Calculated properties

| crystal | symmetry | theory | result |
|---|---|---|---|
| Mg2TeSe | R3m | r2SCAN+rVV10 | electron density of states mass 0.22 m_e; effective density of conduction states at 300 K 2.6e+18 per cm³; distance to the next conduction band 1.82 eV; hole mass 1.0 m_e; hole density of states mass 2.7 m_e; effective density of valence states at 300 K 1.1e+20 per cm³ |
| BaCuZnF7 | P21/c | r2SCAN | electron density of states mass 21 m_e; effective density of conduction states at 300 K 2.4e+21 per cm³; distance to the next conduction band of its spin 0.00 eV; hole mass 25 m_e; hole density of states mass 19 m_e; effective density of valence states at 300 K 2e+21 per cm³ |
| C6H4MoN6O8Zn2 | I-42m | r2SCAN+rVV10 | electron density of states mass 7.9 m_e; effective density of conduction states at 300 K 5.6e+20 per cm³; distance to the next conduction band 0.05 eV; hole mass 27 m_e; hole density of states mass 12 m_e; effective density of valence states at 300 K 9.8e+20 per cm³ |
| NpPr2O6 | Pnnm | r2SCAN | electron density of states mass 7.2 m_e; effective density of conduction states at 300 K 4.8e+20 per cm³; distance to the next conduction band of its spin 0.00 eV; distance to the conduction bottom of the other spin 0.06 eV; hole density of states mass 21 m_e; effective density of valence states at 300 K 2.3e+21 per cm³ |
| LaBSe3 | P21/c | r2SCAN | electron density of states mass 4.6 m_e; effective density of conduction states at 300 K 2.5e+20 per cm³; distance to the next conduction band 0.00 eV; hole mass 0.66 m_e; hole density of states mass 0.75 m_e; effective density of valence states at 300 K 1.6e+19 per cm³ |
| VMnF6 | P-1 | r2SCAN+U | electron density of states mass 4.5 m_e; effective density of conduction states at 300 K 2.4e+20 per cm³; distance to the next conduction band of its spin 0.06 eV; distance to the conduction bottom of the other spin 0.95 eV; hole mass 7.9 m_e; hole density of states mass 6.2 m_e |
| TaCuK2Se4 | Fddd | r2SCAN+rVV10 | electron density of states mass 3.9 m_e; effective density of conduction states at 300 K 1.9e+20 per cm³; distance to the next conduction band 0.00 eV; hole mass 1.9 m_e; hole density of states mass 4.2 m_e; effective density of valence states at 300 K 2.2e+20 per cm³ |
| CrMnRbSe3 | P21/m | r2SCAN+rVV10 | electron density of states mass 8.3 m_e; effective density of conduction states at 300 K 6e+20 per cm³; distance to the next conduction band of its spin 0.00 eV; hole mass 0.82 m_e; hole density of states mass 2.5 m_e; effective density of valence states at 300 K 1e+20 per cm³ |
| Hg2VO7As | Cm | r2SCAN | electron density of states mass 0.99 m_e; effective density of conduction states at 300 K 2.5e+19 per cm³; distance to the next conduction band 0.63 eV; hole mass 1.4 m_e; hole density of states mass 2.5 m_e; effective density of valence states at 300 K 9.9e+19 per cm³ |
| LaOHBr2 | P21/m | r2SCAN+rVV10 | electron density of states mass 1.3 m_e; effective density of conduction states at 300 K 3.8e+19 per cm³; distance to the next conduction band 0.29 eV; hole mass 1.3 m_e; hole density of states mass 1.4 m_e; effective density of valence states at 300 K 4.1e+19 per cm³ |
| Mn3Sn3Te2O16 | Cm | r2SCAN+U | electron density of states mass 4.0 m_e; effective density of conduction states at 300 K 2e+20 per cm³; distance to the next conduction band of its spin 1.13 eV; distance to the conduction bottom of the other spin 0.01 eV; hole mass 3.7 m_e; hole density of states mass 4.5 m_e |
| UBi3Tl3S8 | R-3m | r2SCAN+rVV10 | electron density of states mass 0.23 m_e; effective density of conduction states at 300 K 2.8e+18 per cm³; distance to the next conduction band of its spin 0.36 eV; hole mass 42 m_e; hole density of states mass 13 m_e; effective density of valence states at 300 K 1.2e+21 per cm³ |
| CeOCl | P4/nmm | r2SCAN+U | electron density of states mass 1.0 m_e; effective density of conduction states at 300 K 2.5e+19 per cm³; distance to the next conduction band of its spin 0.19 eV; distance to the conduction bottom of the other spin 0.48 eV; hole mass 12 m_e; hole density of states mass 7.3 m_e |
| C12H10CoN8 | P-1 | r2SCAN+rVV10 | electron density of states mass 14 m_e; effective density of conduction states at 300 K 1.3e+21 per cm³; distance to the next conduction band of its spin 0.00 eV; hole mass 12 m_e; hole mass within layers 8.3 m_e; hole density of states mass 9.4 m_e |
| ScCaTlCl6 | P-31c | r2SCAN+rVV10 | electron density of states mass 5.6 m_e; effective density of conduction states at 300 K 3.3e+20 per cm³; distance to the next conduction band 0.00 eV; hole mass 0.87 m_e; hole density of states mass 0.84 m_e; effective density of valence states at 300 K 1.9e+19 per cm³ |
| mullite-type Fe4Bi2O9 | - | r2SCAN+U | electron density of states mass 24 m_e; effective density of conduction states at 300 K 2.9e+21 per cm³; distance to the next conduction band of its spin 0.00 eV; hole mass 2.8 m_e; hole density of states mass 2.2 m_e; effective density of valence states at 300 K 8.3e+19 per cm³ |
| Sr2Sb3 | P21/c | r2SCAN+rVV10 | electron density of states mass 1.1 m_e; effective density of conduction states at 300 K 2.8e+19 per cm³; distance to the next conduction band 0.00 eV; hole mass 0.40 m_e; hole density of states mass 0.66 m_e; effective density of valence states at 300 K 1.3e+19 per cm³ |
| NpAlAcO6 | P312 | r2SCAN | electron density of states mass 13 m_e; effective density of conduction states at 300 K 1.2e+21 per cm³; distance to the next conduction band of its spin 0.03 eV; distance to the conduction bottom of the other spin 0.15 eV; hole mass 22 m_e; hole density of states mass 12 m_e |
| V2Eu3O8 | C2 | r2SCAN | electron density of states mass 3.7 m_e; effective density of conduction states at 300 K 1.8e+20 per cm³; distance to the next conduction band of its spin 0.14 eV; distance to the conduction bottom of the other spin 0.40 eV; hole density of states mass 34 m_e; effective density of valence states at 300 K 5e+21 per cm³ |
| RbCa2GaO4 | Cmcm | r2SCAN | electron density of states mass 0.44 m_e; effective density of conduction states at 300 K 7.3e+18 per cm³; distance to the next conduction band 0.80 eV; hole mass 3.5 m_e; hole density of states mass 9.7 m_e; effective density of valence states at 300 K 7.6e+20 per cm³ |
| RbLuO2 | R-3m | r2SCAN | electron density of states mass 1.3 m_e; effective density of conduction states at 300 K 3.6e+19 per cm³; distance to the next conduction band 2.62 eV; hole mass 1.9 m_e; hole density of states mass 3.9 m_e; effective density of valence states at 300 K 1.9e+20 per cm³ |
| BiSrCs | P4/nmm | r2SCAN+rVV10 | electron density of states mass 0.20 m_e; effective density of conduction states at 300 K 2.2e+18 per cm³; distance to the next conduction band 0.61 eV; hole mass 1.6 m_e; hole density of states mass 3.2 m_e; effective density of valence states at 300 K 1.5e+20 per cm³ |
| La2BaS4 | Pnma | r2SCAN+rVV10 | electron density of states mass 0.69 m_e; effective density of conduction states at 300 K 1.4e+19 per cm³; distance to the next conduction band 0.25 eV; hole mass 2.5 m_e; hole density of states mass 2.6 m_e; effective density of valence states at 300 K 1.1e+20 per cm³ |
| MnYCsCl6 | P312 | r2SCAN+U+rVV10 | electron density of states mass 6.3 m_e; effective density of conduction states at 300 K 4e+20 per cm³; distance to the next conduction band of its spin 0.01 eV; distance to the conduction bottom of the other spin 0.05 eV; hole mass 12 m_e; hole density of states mass 9.6 m_e |